ordered In$_{0.75}$Ga$_{0.25}$Te (#121) by G0W0@r2SCAN => inelastic mean free path (IMFP) of 5 eV electrons from G₀W₀ 2.2 nm
Mo$_{3}$RbS$_{3}$ (P6$_{3}$/m, no. 176) by G0W0@r2SCAN => inelastic mean free path (IMFP) of 5 eV electrons from G₀W₀ 1.7 nm